Calculated properties

We ran HSE06 on Zn4SSePo2 (space group I-42m) (+3% uniaxial strain along [110], other dimensions held) and found that its calculated E_gap is 0.79 eV.

When Li8Cu (space group C2/m) is calculated with WC, the calculated E_gap is 0.00 eV.

We ran PBEsol on Hf2TiSiO8 (space group Cmm2) (remark: without LO-TO splitting) and found that its ω_max(Γ) is 831 cm⁻¹.

We ran vdW-DF3-opt2 on intermetallic Pd8Pb2Bi (space group C2/m) and found that its density of states within about 0.4 eV of the Fermi energy is 0.527 states/eV per atom.

We ran GAM on Hf2ZrSiSe8 (space group P-42m) (remark: doubtful) and found that its directional harmonic mean hole mass ⟨1/mh*⟩⁻¹ is 0.717 m_0.

We ran r2SCAN on intermetallic Hf2Rh2Zn (space group Immm) and found that its index of refraction at 193 nm is 1.729 and its 193 nm extinction coefficient is 2.366.

We ran MACE-MPA-0 (machine-learned potential) on Pb6SiO8 (space group F-43m) and found that its V/N is 21.0 Å³/atom.

When CuGeO3 (space group P21/c) (+3% biaxial strain in the (001) plane, other dimensions held) is calculated with r2SCAN, the density of states within about 0.4 eV of the Fermi energy is 0.462 states/eV per atom, the strain energy Es is 17.26 meV/atom and the average in-plane stress (σxx + σyy)/2 (tensile > 0) is 8.606 GPa.

When intermetallic BaCa3Rh6Cu2 (space group R3m) (-3.6% uniaxial strain along [0001]) is calculated with HSE12s, the V/N is 17.6 Å³/atom.

We ran PET-OMAD-S (machine-learned potential) on Pb2SnS3 (space group Pmmn) (+1% biaxial strain in the (001) plane) and found that its V/N is 25.6 Å³/atom.

When InGaAl5N7 (space group R3m) is calculated with PBEsol, the directional harmonic mean hole mass ⟨1/mh*⟩⁻¹ is 0.740 m_0, the G_VRH is 99.87 GPa, the E_Hill is 254.1 GPa, the elastic stiffness coefficient c11 is 349.4 GPa and the elastic stiffness coefficient c12 is 113.5 GPa.

When C7H8O2Te (space group P-1) (at 2 GPa) is calculated with HISS+SOC, the effective mass of electrons is 1.61 m_0.

Measurements on unstrained WO3 (P21/c) find a smallest direct gap of 3.5 eV (direct optical gap, photoelectrochemical). When monoclinic WO3 (space group P21/c) (+1% biaxial strain in the (010) plane) is calculated with DD-RSH-CAM+SOC, the calculated lowest direct bandgap is 3.254 eV.

We ran r2SCAN+D3(BJ) on C14H12N2O4 (space group P-1) (at 1.5 GPa) (remark: doubtful: two programs disagree under rVV10) and found that its effective mass of electrons is 2.49 m_0.

When GaAl4P4As (space group R3m) (+3.6% shear strain between [0001] and [11-20]) is calculated with LDA, the effective mass of electrons is 0.33 m_0.

When intermetallic SrMnNiGa2 (space group C2) is calculated with r2SCAN, the magnetic moment per atom is 0.69 μB per atom.